Compound, Space group, Theory, Modulus of elasticity in shear [GPa], Young's modulus [GPa]
scandium technetium oxide ScTcO₄, I4₁md, DFT-r2SCAN, 85, 225
CuB2O4, P42/mnm, r²SCAN+U, 83, 220
Co-Pt-In compound CoPtIn, Cmcm, DFT-r2SCAN, 39, 106
Fe₅B₂S, I4/mcm, DFT-r2SCAN, 94, 238
Ti2Co3IrIn2, Pn-3m, DFT-PBEsol, 66, 178
Ta-Fe compound TaFe₃, P4/mmm, DFT-r2SCAN, 74, 196
Fe₂(S₂)(SO₄)₂·22H₂O, P1̄, r²SCAN+rVV10, 8, 22
Mn3Ga2Al2, C2/m, DFT-r2SCAN, 71, 172